| Formula | Symmetry | Case | Theory | Electron work function [eV] |
|---|---|---|---|---|
| Ag3Ge5P6 | I-43m | (110) surface | r2SCAN+rVV10 | 5.06 |